MoReS<sub>2</sub>Te<sub>2</sub> (space group P3m1, no. 156), (0001) in-plane biaxial strain of +1%
functional: PBE+D3(BJ)
density of states within about 0.4 eV of the Fermi level: 0.481 states/eV per atom
energy relative to the unstrained cell: 1.924 meV/atom
mean in-plane stress, positive in tension: 1.506 GPa

RhCo<sub>2</sub> intermetallic (space group P-6m2, no. 187), +1% axial strain in the [0001] direction
functional: DFT-PBE
density of states within about 0.4 eV of the Fermi level: 1.124 states/eV per atom
spin polarisation near the Fermi level: -32.07 %
largest spin moment on one atom: 1.940 μB
uniaxial stress, positive in tension: 3.357 GPa

Ti<sub>3</sub>C<sub>2</sub>Si MAX phase
functional: TPSS
density of states within about 0.4 eV of the Fermi level: 0.306 states/eV per atom

triiron carbide (Fe<sub>3</sub>C) (space group Pnma, no. 62), (100) in-plane biaxial strain of +1.5%
functional: DFT-PBEsol
remark: doubtful
density of states within about 0.4 eV of the Fermi level: 0.866 states/eV per atom
energy relative to the unstrained cell: 5.029 meV/atom
mean in-plane stress, positive in tension: 6.113 GPa

Au7In3Sn2Bi3 (space group P3m1), -0.5% biaxial strain in the (0001) plane
functional: DFT-PBE
density of states within about 0.4 eV of the Fermi level: 0.427 states/eV per atom
energy relative to the unstrained cell: 0.300 meV/atom
mean in-plane stress, positive in tension: -0.167 GPa

Ca4Mg7Zn (space group Amm2), -1% biaxial strain in the (001) plane
functional: PBE+D3(BJ)
density of states within about 0.4 eV of the Fermi level: 0.651 states/eV per atom

CSi<sub>5</sub> (space group Amm2, no. 38)
functional: DFT-PBEsol
density of states within about 0.4 eV of the Fermi level: 0.110 states/eV per atom

PbSiGe<sub>2</sub> (space group P-4m2, no. 115)
functional: PW91
density of states within about 0.4 eV of the Fermi level: 0.122 states/eV per atom